Calculated properties

[r²SCAN+rVV10] β-Si3N4(0001) surface with 6.0 NH2/nm² and 6.0 NH/nm², reaction N-H* + YCp3 → N-Y(C5H5)2* + CpH (first ligand exchange), 1.50 nm² cell: zero-point correction to the activation barrier (from the adsorbed state) = -0.13 eV, zero-point correction to the transition-state energy (relative to the separated reactants) = -0.11 eV, zero-point correction to the adsorption energy before reaction = 0.01 eV, zero-point correction to the reaction energy (from the separated reactants to the separated products) = -0.07 eV
[r²SCAN on HSE06 geometries] theta-Al2O3, Hf–vacancy complex (Hf_Al–v_Al), charge 0, spin 1, on the Al site with 4 O at a mean 1.77 Å and the Al site with 4 O at a mean 1.77 Å, about Cs symmetry, nucleus: Al with 4 O at 1.74 to 1.79 Å, 1.79 Å from the atom with the most spin, mean of 2 alike (remark: the ground state is unsure): quadrupole coupling eQVzz/h of ²⁷Al = -6.55 MHz, net spin on the atom (in its Voronoi cell) = -0.004 electrons
[r2SCAN meta-GGA] Mn-doped SiGe (F-43m, 3.7×10²⁰ cm⁻³, 1.56% of Ge sites substituted), ordered alloy, periodic array of neutral dopants, at the undoped r2SCAN lattice, no spin-orbit coupling (remark: not checked against measurements; its carriers are neither clearly free nor bound; the valence band edge is ill-defined): mean energy of the minority-spin Mn d level in the conduction band (above the valence band edge) = 1.32 eV, bottom of the minority-spin Mn d level in the conduction band (above the valence band edge) = 0.73 eV, top of the minority-spin Mn d level in the conduction band (above the valence band edge) = 1.62 eV, filling of the minority-spin Mn d level in the conduction band = 0.0 %, share on Mn of the minority-spin Mn d level in the conduction band = 43 %
[DD-PBE0 on HSE06 geometries] C (Fd-3m), Al on C's site next to B on C's site, charge -1, spin 1/2, about C3v symmetry, nucleus: C with 3 C at 1.50 to 1.51 Å and 1 Al at 1.78 Å, 2.98 Å from the atom with the most spin, mean of 3 alike: isotropic ¹³C hyperfine coupling a = 9.27 MHz, axial ¹³C hyperfine coupling b (A∥ = a + 2b) = 3.14 MHz, net spin on the atom (in its Voronoi cell) = 0.022 electrons
[r²SCAN+rVV10] polar o-ZrO2 co-doped on the cation sublattice with Sc (12.5%) and Mo (6.25%), stress-free, one quasi-random Zr26Sc4Mo2O64 cell: effective coordination number of O = 3.2, mean bond length of O = 2.114 Å
[DFT (PBEsol)] Ni2 cluster adsorbed on clean RuO2(110), unreacted with the surface (remark: the same calculation in r2SCAN+rVV10 missed its lab check; rests on an intact structure that is metastable against reacting with the surface; the slab's magnetism may be an artefact): energy of the heaped or upright form less the flat-lying form = 2.08 eV
[r²SCAN+rVV10] H-covered 4H-SiC(11-20) (bare starting surface, 3.7 H nm⁻²), 1.07 nm² cell (remark: from a provisional projection): mean ICOHP of the intact back bonds to Si before the modification (surface C bonded to 1 H of the added atoms) = -8.53 eV, mean ICOHP of the intact back bonds to Si after the modification (surface C bonded to 1 H of the added atoms) = -7.19 eV
[r²SCAN+rVV10] GaN with 16.7% cation-site In doping in the layered-hexagonal (h-BN-type) phase, layers held planar, clamped to the wurtzite phase's (0001) plane at 0% biaxial strain, one quasi-random Ga40In8N48 cell (remark: not checked against measurements): energy relative to the wurtzite film = 552.3 meV per formula unit
[RPBE//rev-vdW-DF2] reaction ZrCpCl3* + Al* → ZrCpCl2* + AlCl* on Al-terminated D023-ZrAl3(110): activation barrier from the separately adsorbed reactants = 0.59 eV
[r²SCAN+rVV10] BaTiO3 in the perovskite structure with 1 In and 1 F substituting for Ti and O, respectively, per 8 f.u., lowest arrangement found, stress-free, space group P1 (remark: not checked against measurements): mean bond length of Ba = 2.853 Å, shortest bond of Ba = 2.745 Å, effective coordination number of Ba = 11.9, largest displacement of Ba from its ideal site = 0.14 Å, mean bond length of Ti = 1.934 Å, shortest bond of Ti = 1.839 Å
[HSE06 hybrid DFT] wurtzite AlN (P6_3mc), Sc–Zr complex (Sc_Al–Zr_Al), charge 0, spin 1/2, about C1 symmetry, nucleus: Al with 4 N at 1.84 to 1.91 Å, 5.35 Å from the atom with the most spin (remark: the isotropic part lacks core polarization): principal ²⁷Al hyperfine value (smallest in size) = 14.3 MHz, principal ²⁷Al hyperfine value (middle in size) = 14.7 MHz, principal ²⁷Al hyperfine value (largest in size) = 16.7 MHz
[ωB97X-D3(BJ)] the reactant complex of the gas-phase protolysis HfCl4 + CH3CH(CH3)OH → Hf(CH3CH(CH3)O)Cl3 + HCl, singlet: entropy at 298 K and 1 bar relative to the separated reactants = -162.9 J/(mol K), total Hirshfeld charge on the first reactant's atoms = -0.25 e